BaGe<sub>3</sub>Se<sub>4</sub> (space group Pm), neutral Se vacancy defect (VSe) (site 2 of 4), 32-atom cell, from the pure elements / r2SCAN meta-GGA / defect formation energy: 2.51 eV
silver cadmium aluminum selenide AgCd<sub>2</sub>AlSe<sub>4</sub> (space group I-42m), neutral Se vacancy defect (VSe), 32-atom cell, from the pure elements / PET-MAD-S 1.6 (machine-learned potential) / defect formation energy: 3.01 eV